With HISS, we obtain for interstitial H near the interface of amorphous SiO2 on amorphous InGaZnO4 (0.6 Å into the amorphous SiO2 from interface 2, bonded to 1 O at charge +1, bonded to 1 Si at charge -1) (remark: one site in one model; shallow levels aren't counted) a thermodynamically stable charge state for all Fermi levels in the gap of amorphous InGaZnO4 of 1 e.